Calculated properties

δ-MoN (P6₃mc) by HSE06 → density 9.29 g/cm³, energy above competing phases 29 meV/atom; vs experiment: MoN (hexagonal): density = 9.2 g/cm³ (298 K)
LaY₂BiTa₂O₁₂ (P2/c) by r2SCAN → density 7.57 g/cm³, energy above competing phases 19 meV/atom, cohesive energy 6.66 eV/atom
DyScRu₄Si₂C₂ (Amm2) by r2SCAN → density 7.92 g/cm³, energy above competing phases 23 meV/atom, states at Fermi level 0.46 per eV per atom
TiNi6Si (Fm-3m) by r2SCAN → density 8.18 g/cm³, energy above competing phases 48 meV/atom, cohesive energy 5.04 eV/atom, states at Fermi level 0.26 per eV per atom
Mg2Zn2InNS4 (Pca21) by r2SCAN → density 3.68 g/cm³, energy above competing phases 39 meV/atom, cohesive energy 3.58 eV/atom
Sc₅Co₂Bi (P4/mmm) by r²SCAN+rVV10 → density 5.80 g/cm³, energy above competing phases 5 meV/atom, cohesive energy 4.60 eV/atom, states at Fermi level 0.39 per eV per atom
PbY₂TiTa₂O₁₂ (P2₁) by r2SCAN → density 7.42 g/cm³, energy above competing phases 24 meV/atom, cohesive energy 6.72 eV/atom
Ta₃MoNi₂B₄ (Cm) by r2SCAN → density 12.30 g/cm³, energy above competing phases 17 meV/atom, cohesive energy 7.04 eV/atom, states at Fermi level 0.40 per eV per atom
Zn₈TeSe₂S₅ (I-4) by r2SCAN → density 4.71 g/cm³, cohesive energy 2.99 eV/atom
B₄C (P2₁/m) by r²SCAN+rVV10 → density 2.55 g/cm³, energy above competing phases -41 meV/atom, cohesive energy 6.69 eV/atom; vs experiment: B4C (R-3m): density = 2.5 g/cm³ (bulk ceramic); B4C (rhombohedral, R-3m): cohesive energy = 6.36 eV per atom (atomization energy from thermochemical data at 298 K)
CuMg2AlS4 (Pmn21) by r2SCAN → density 2.71 g/cm³, energy above competing phases 26 meV/atom, cohesive energy 4.14 eV/atom
Ge₂SiAs₄ (I-4) by r2SCAN → density 4.90 g/cm³, energy above competing phases 66 meV/atom, cohesive energy 3.43 eV/atom
Mn₄Fe₈AlB₄ (P-4m2) by r2SCAN → density 7.01 g/cm³, energy above competing phases 41 meV/atom, cohesive energy 4.85 eV/atom, states at Fermi level 0.47 per eV per atom
Cu₂Mg₇S₈ (P-3m1) by PBEsol → density 3.21 g/cm³, energy above competing phases 39 meV/atom
KLaO2 (R-3m) by r2SCAN → density 4.69 g/cm³, energy above competing phases -112 meV/atom, cohesive energy 5.48 eV/atom; vs experiment: density = 4.72 g/cm³ (α-NaFeO2 type, X-ray density)
PrCdGa (P-62m) by r2SCAN → density 7.42 g/cm³, energy above competing phases 9 meV/atom, states at Fermi level 0.13 per eV per atom